{"formula": "NaFeS2", "sg": "I-42d", "xc": "GGA-PBEsol", "magnetic moment [μB per atom]": 0.00}